Computed values

Within r2SCAN, MnNiGe (P-62m, hexagonal) is found to have a mean atomic volume of 13.2 A^3/atom.
ScGaO₃ (R3c, rhombohedral) was studied in HSE06, where its calculated bandgap energy equals 5.72 eV.
Li2Ca2Sn2Te5 (P-3m1) was studied in r2SCAN, where its bulk modulus K equals 38 GPa.
Experimentally, TlVO3 (Pbcm) has a density of 6.09 g/cm³ (290 K). TlVO₃ (Pbcm, orthorhombic) was studied in HSE06, where its calculated minimum direct band gap equals 4.44 eV, its ρ equals 5.73 g/cc and its decomposition energy (negative if stable) equals -6 meV atom⁻¹.